PbGe3STeSe2 (space group Pm) by DFT-LDA (remark: doubtful: it includes the strain energy of another functional's geometry) -> enthalpy of mixing ΔH_mix from the Pm end members PbGe3SSe3 and PbGe3STe3 2.003 meV atom⁻¹